At the r2SCAN+U level, NiAl2O5 (P21/m) shows a net spin moment of 0.00 μB per atom.
At the r²SCAN level, Heusler Pd2TiIn shows a net spin moment of 0.00 μB per atom.